Calculated properties

Task: estimate the r2SCAN+rVV10 result for TlZnInCl4 (P21/m, No. 11).
Answer: distance to the convex hull 4 meV/atom, cohesive energy (E_coh) 2.96 eV/atom, mass per unit volume 4.52 g/cc and formation energy per atom including spin-orbit coupling -1.228 eV/atom